NaCe3GeS7 (P63): calculated and measured properties

Density. Calculations give 4.51 g/cm³ with r²SCAN. In the lab it is 4.679 g/cm³ (hexagonal, single crystal, calculated from X-ray cell).